Crystal	Symmetry	Case	Theory	Remark	Result
an O vacancy near the interface of monoclinic HfO2(001) on amorphous SiO2	-	0.2 Å into the monoclinic HfO2 from interface 1, total charge +2, reaction: H in the O vacancy + H on a nearby anion → the vacancy + H2	HISS	one path at one site in one model; the bonds that change differ from those named; may include a change elsewhere in the stack; more than one step, with one saddle converged; not checked against measurements	forward activation energy 2.74 eV; activation energy of the reverse reaction 4.32 eV
interstitial oxygen at the Σ3 (112)[1-10] symmetric tilt GB in NiAl (CsCl structure type)	-	one impurity atom per 0.80 nm²	RPBE	not checked against measurements	change in ideal work of separation per segregant atom, Rice-Wang thermodynamic model, segregant at its most favourable site on either fracture surface (negative if embrittling) -1.81 eV
unsupported 6-cation-layer slab model of the rutile (P42/mnm) GeO2 (101) surface	-	5 adsorbed H2O per face in a 2×1 cell (46 Å²)	one-shot HSE06 on r2SCAN+rVV10 orbitals and geometries	not checked against measurements; some molecules are loosely bound and turn easily; sensitive to the arrangement of H	IE shift vs. bare film (from bulk Ev, avg. of both faces) -0.80 eV
gaseous Ru(Me-amd)	-	name: (N,N'-dimethylacetamidinato)ruthenium	ωB97M-V without VV10//ωB97X-D3(BJ)	a ground state's spin is unsure	electric dipole moment 0.09 D
the reaction CO* → C* + O* on Co/Si-terminated CoSi2(110)	-	-	rev-vdW-DF2	this method missed its lab check; a much lower path may exist	Ea from the adsorbed reactant 2.06 eV; Ea,app (from the gas-phase reactant) 0.35 eV
bare Ge(100) in the p(2×2) buckled-dimer reconstruction	-	Si atom (in Cl3Si; bonded to 3 Cl, and to Ge of the surface) of reacted SiCl4 (split into Cl3Si (on Ge) and Cl (on Ge)), surface concentration Γ = 0.78 nm⁻²	HSE06 ΔSCF on r2SCAN+rVV10 geometries	its lab check passed, but had no case like this; other products may be lower	EB(Si 2p3/2) (adsorbate-free surface E_vac = 0, calibrated to one experimental line) 107.14 eV
gas-phase dissociative ionization e⁻ + B(O)Me → BMe + O⁺ + 2 e⁻	-	-	PBE0-D3(BJ)//ωB97X-D3(BJ)	not checked against measurements	Eth (thermochemical, 0 K) 23.10 eV
amorphous SiO2 with 4.1 OH per nm²	-	N atom (in C7H11HfN; bonded to 2 C and Hf; accepting an H bond from O) of the adsorbed product of the step O-H* + O-Hf(C5H5)(NMe2)2* → (O)2Hf(C5H5)(NMe2)* + HNMe2 (earlier: HfCp(NMe2)3 binds at O-H and loses NMe2 as HNMe2), coverage 0.69 per nm²	r2SCAN ΔSCF on r2SCAN+rVV10 geometries	not checked against measurements; one small patch, and a learned potential made the glass; the surface is metastable, as it has a lower form; the product may have lower forms	N 1s core-level shift relative to N bonded to 2 C and one Hf in gas-phase CpHf(NMe2)3 0.89 eV; N 1s core-level shift in the initial-state approximation, referenced to N bonded to 2 C and Hf in gaseous tris(dimethylamido)cyclopentadienylhafnium 1.38 eV; final-state term of ΔEB(N 1s) relative to N bonded to 2 C and Hf in gaseous Hf(C5H5)(NMe2)3 -0.49 eV
amorphous In2O3 (a-In2O3)	-	O atom (bonded to 3 In; 3.30 Å from the defect) at interstitial H (charge -1; as a hydroxyl; nearest metals In at 2.3 Å, In at 2.6 Å, In at 2.7 Å, In at 2.8 Å and In at 3.0 Å)	r2SCAN	not checked against measurements; a learned potential made the glass; it may ionize in a larger cell; metals trap two of the electrons, and in HSE06 such forms are almost never as stable as charge +1; includes a lasting rearrangement of the glass; without the cell's charged background, about 0.2 eV higher per unit of positive charge; with the core hole its sign may differ	initial-state chemical shift of the O 1s binding energy from its mean in the defect-free film -0.29 eV; initial-state chemical shift of the O 1s XPS binding energy from the same atom's defect-free value -0.10 eV
wurtzite ZnO with Be on 8.33% of the cation sites	-	(0001) film at -3% biaxial strain, one quasi-random Zn44Be4O48 cell	r2SCAN+rVV10	-	volume per cation 21.69 Å^3; c/a lattice parameter ratio 1.710; average internal parameter u 0.3648; σ∥ (mean in-plane stress, tensile positive) -7.4 GPa
SiO2/Si0.75Ge0.25(001) system with the in-plane lattice parameter fixed to that of Si	-	Si atom (bonded to 1 O at 1.59 Å and 2 Si at 2.29 to 2.31 Å; 0.0 Å from the defect's centre; 1.0 Å into the Si0.75Ge0.25 from the interface) at a Si dangling bond (backed by two Si and one O) (charge +1; 1.0 Å into the Si0.75Ge0.25 from the interface) in a stack	HSE06	one small model of the interface; the alloy is an ordered stand-in	IAO partial charge on Si in the ground state 0.89 e
isolated neutral H–La diatomic system	-	lowest-energy electronic solution found, head-on encounter, energy as ECM	scalar-relativistic MP2	not checked against measurements; less sure, as one determinant describes the pair poorly	closest-approach distance at 3000 eV 0.116 Å
the transition state of the gas-phase abstraction MoBr4 + H → MoBr3 + HBr	-	quartet path	ωB97X-D3(BJ)	-	breaking molybdenum–bromine bond distance 2.42 Å; Mo-Br Mayer bond order (breaking bond) 1.01; incipient H–Br bond distance 1.95 Å; forming-bond H-Br Mayer BO 0.24
low-density amorphous structure of InGaZnO4 at 5.24 grams per cubic centimetre	-	Zn atom (neighbours O at 1.81, 1.85 and 1.97 Å; nearest metal Ga at 2.89 Å; 2.44 Å from the defect) at an O vacancy (charge +2; the missing O was bonded to 2 In and 2 Zn; nearest metals In at 2.4 Å, Zn at 2.4 Å, Zn at 2.5 Å, In at 2.7 Å and Ga at 3.4 Å)	HSE06 ΔSCF on r2SCAN geometries	not checked against measurements; a learned potential made the glass; without the cell's charged background, about 0.2 eV higher per unit of positive charge	ΔBE(Zn 2p) relative to the Zn mean in the defect-free film 0.83 eV
inward O diffusion step at the RhAl(110) surface terminated by Al and Rh	-	most weakly bound atom of a 5.3 atoms/nm² O adlayer (4 per cell), the rest remaining adsorbed, from its most stable subsurface site within 2.15 Å of the surface to its most stable site at a depth of 2.15–4.3 Å	BEEF-vdW + harmonic transition-state theory on rescaled rev-vdW-DF2 geometries and vibrations	not checked against measurements	log₁₀(k/s⁻¹) at 200 °C -3.1; log₁₀(k/s⁻¹) at 300 °C -0.3; log₁₀(k/s⁻¹) at 400 °C 1.6
Au	Fm-3m	jump of one solute Ge atom into a neighboring Au vacancy, 2.92 Å jump with fractional vector 0, 0.5, 0.5	PBEsol	not checked against measurements	energy barrier Eb 0.27 eV
Si dangling bond (backed by two Ge and one Si) with added O near the interface of HfO2/SiO2 on Si0.75Ge0.25(001) strained to Si	-	0.6 Å into the Si0.75Ge0.25 from interface 4, lower (001) face of Si0.75Ge0.25 against SiO2	r2SCAN	one site in one model; shallow levels aren't counted; a lower structure may be missing; the passivant also bonds to other atoms	stable charge state for EF from EV to EC in Si0.75Ge0.25 -1 e
CoSi	No. 198	randomly distributed substitutional C on Si sites, concentration 6% on the silicon sublattice, 3.1 per 100 sites overall	LDA on PBEsol geometries	-	density of states at the Fermi level 0.22 states/(eV atom)
diamond cubic Si	Fd-3m	Al on Si's site next to a vacancy of Si, charge 0, spin 1/2, about C2h symmetry, nucleus: Si with 4 Si at 2.35 to 2.36 Å, 3.96 Å from the atom with the most spin, mean of 4 alike	HSE06	sensitive to the k-mesh; the isotropic part lacks core polarization	²⁹Si principal hyperfine coupling constant (smallest in magnitude) -4.95 MHz; intermediate-magnitude principal value of the ²⁹Si hyperfine tensor -5.24 MHz; largest-magnitude principal value of the ²⁹Si hyperfine tensor -14.1 MHz
gas-phase reaction SeMe(OEt) → SeMe + OEt	-	-	ωB97M-V//PBE0-D3(BJ)	not checked against measurements	ΔH_diss(298 K) of the bond 214.2 kJ mol⁻¹; ΔG (298 K, 1 bar) 164 kJ mol⁻¹; ΔG (500 K, 1 bar) 129 kJ mol⁻¹; ΔG (700 K, 1 bar) 93 kJ mol⁻¹
an O vacancy near the interface of Al2O3 on Si(001)	-	3.8 Å into the amorphous Al2O3 from interface 2, the lower (001) face of Si against Al2O3, at a site bonded to 3 Al	HISS	one site in one model; includes a wider rearrangement of the stack; not converged with the cell's size; an unsure charge correction; a lower structure may be missing; the same calculation in HSE06 missed its lab check	effective electron correlation energy, U_eff, of the defect in charge state +1 -0.81 eV
amorphous mixed oxide of indium, gallium and zinc in the atomic proportions 5:1:6	-	Zn atom (bonded to 4 O; 3.76 Å from the defect) at interstitial H (charge -1; as H on metal; nearest metals Zn at 1.7 Å, Zn at 1.7 Å, Ga at 2.8 Å, Zn at 3.0 Å and In at 3.1 Å)	r2SCAN	not checked against measurements; a learned potential made the glass; usually not the lowest form at this charge; without the cell's charged background, about 0.2 eV higher per unit of positive charge; with the core hole its sign may differ	initial-state chemical shift of the Zn 1s binding energy from its mean in the defect-free film -0.19 eV; initial-state chemical shift of the Zn 1s XPS binding energy from the same atom's defect-free value 0.04 eV
Rh	No. 225	freestanding 1.14 nm (100) film, slab of 6 atomic layers, ordered N adlayer (6.9 atoms/nm²) on the top surface, 300 K, transport along [001]	RPBE on rescaled r2SCAN geometries	not checked against measurements	conductance per unit width in the ballistic limit (Fermi energy shifted by -0.2 eV) 20.1 G₀/nm; conductance per unit width in the ballistic limit (Fermi energy shifted by -0.1 eV) 20.5 G₀/nm; conductance per unit width in the ballistic limit (Fermi energy shifted by +0.1 eV) 21.6 G₀/nm; conductance per unit width in the ballistic limit (Fermi energy shifted by +0.2 eV) 20.5 G₀/nm
Be5Sc	No. 191	r2SCAN lattice parameters and atomic positions	r2SCAN	-	product of bulk resistivity and electron mean free path for current along a, with constant mean free path 11.8 ×10⁻¹⁶ Ω m²; ρ₀λ product along c (constant mean free path approximation) 11.5 ×10⁻¹⁶ Ω m²; ρλ product (constant mean free path, from the direction-averaged conductivity) 11.7 ×10⁻¹⁶ Ω m²